Computed values

Compound  Functional  Remark  Result
one Cu atom on free-standing monolayer 1H-MoS2 with O substituting both S atoms of one column  r2SCAN+rVV10  this method missed its lab check  transition-state energy for penetration relative to the free atom 2.23 eV; E_f of the penetration transition state (μ_Cu = bulk Cu) 6.37 eV; energy difference between the penetration transition state and an adatom on the pristine sheet, positive if the transition state is higher 4.01 eV
single Na atom on S-deficient freestanding monolayer 1T-ZrS2, with a closest pair of S atoms removed from the top and bottom surfaces  rev-vdW-DF2 on r2SCAN+rVV10 geometries  the same calculation in r2SCAN+rVV10 missed its lab check; the empty opening is metastable  transition-state energy for penetration relative to the free atom -0.34 eV; energy difference between the penetration transition state and an adatom on the pristine sheet, positive if the transition state is higher 2.10 eV
one Na atom on suspended graphene with a C mono-vacancy under 6% tensile biaxial strain  RPBE on r2SCAN+rVV10 geometries  the same calculation in r2SCAN+rVV10 missed its lab check; the saddle is unconfirmed  transition-state energy for penetration relative to the free atom 1.17 eV; energy difference between the penetration transition state and an adatom on the pristine sheet, positive if the transition state is higher 2.18 eV
1T-ZrS2 monolayer, free-standing, with one top-side S point vacancy and one Sc atom  HSE06+rVV10 on r2SCAN+rVV10 geometries  the same calculation in r2SCAN+rVV10 missed its lab check; may not be converged  transition-state energy for penetration relative to the free atom -2.65 eV; energy difference between the penetration transition state and an adatom on the pristine sheet, positive if the transition state is higher 1.70 eV
lone cobalt atom on a free-standing one-layer h-BN membrane with a 21.8° pentagon/heptagon tilt grain boundary of the N-N bonded type  r2SCAN+rVV10  this method missed its lab check; the highest hop lies on one face, not in the crossing  transition-state energy for penetration relative to the free atom 0.48 eV; E_f of the penetration transition state (μ_Co = bulk Co) 5.37 eV; energy difference between the penetration transition state and an adatom on the pristine sheet, positive if the transition state is higher 1.23 eV
Zr single atom on free-standing 1H-phase MoS2 monolayer with one Nb dopant occupying one Mo site  rev-vdW-DF2 on r2SCAN+rVV10 geometries  the same calculation in r2SCAN+rVV10 missed its lab check  transition-state energy for penetration relative to the free atom -1.35 eV; energy difference between the penetration transition state and an adatom on the pristine sheet, positive if the transition state is higher 2.05 eV
lone W atom on a substrate-free pristine 1H-WSe2 single layer  rev-vdW-DF2 on r2SCAN+rVV10 geometries  the same calculation in r2SCAN+rVV10 missed its lab check  transition-state energy for penetration relative to the free atom -1.31 eV
one Sc atom on free-standing pristine monolayer GaS  r2SCAN+rVV10  this method missed its lab check; the highest hop lies on one face, not in the crossing  transition-state energy for penetration relative to the free atom -1.10 eV; E_f of the penetration transition state (μ_Sc = bulk Sc) 3.09 eV
one H atom on free-standing pristine monolayer h-BN  RPBE-D3(0) on r2SCAN+rVV10 geometries  r2SCAN+rVV10 missed the one such barrier measured; bonds of the sheet break open; partly strain, at r2SCAN+rVV10's lattice constant  transition-state energy for permeation relative to the free atom 2.78 eV; energy relative to ½ H2 (at the transition state for passing through) 5.06 eV
one Se atom on free-standing pristine monolayer h-BN  HSE06-D3(BJ) on r2SCAN+rVV10 geometries  r2SCAN+rVV10 missed the one such barrier measured; bonds of the sheet break open; partly strain, at r2SCAN+rVV10's lattice constant  transition-state energy for permeation relative to the free atom 7.62 eV
lone Hf atom on a substrate-free pristine 1H-MoTe2 single layer  r2SCAN+rVV10  this method missed its lab check; the top is a crossing of two electronic states  transition-state energy for penetration relative to the free atom -1.75 eV; E_f of the penetration transition state (μ_Hf = bulk Hf) 4.94 eV
individual Au atom on a free-standing 1H-WS2 membrane with a single-atom W vacancy  r2SCAN+rVV10  this method missed its lab check; may not be converged  transition-state energy for penetration relative to the free atom -3.55 eV; E_f of the penetration transition state (μ_Au = bulk Au) 0.27 eV; energy difference between the penetration transition state and an adatom on the pristine sheet, positive if the transition state is higher -2.58 eV
single Pt atom on freestanding 1H-WSe2 monolayer with two adjacent Se vacancies in the top Se layer  RPBE on r2SCAN+rVV10 geometries  the same calculation in r2SCAN+rVV10 missed its lab check; the path crosses beside the opening  transition-state energy for penetration relative to the free atom -0.61 eV; energy difference between the penetration transition state and an adatom on the pristine sheet, positive if the transition state is higher 1.13 eV
lone Ti atom on a substrate-free pristine 1H-MoSe2 single layer  r2SCAN+rVV10  this method missed its lab check  transition-state energy for penetration relative to the free atom -1.18 eV; E_f of the penetration transition state (μ_Ti = bulk Ti) 3.70 eV
one Ru atom on free-standing pristine graphene, at 2% biaxial tension  RPBE on r2SCAN+rVV10 geometries  the same calculation in r2SCAN+rVV10 missed its lab check; the saddle is unconfirmed  transition-state energy for penetration relative to the free atom 5.97 eV
single Pb adatom on a free-standing pristine 1T-HfS2 monolayer  HSE06+rVV10 on r2SCAN+rVV10 geometries  the same calculation in r2SCAN+rVV10 missed its lab check; may not be converged  transition-state energy for penetration relative to the free atom 3.01 eV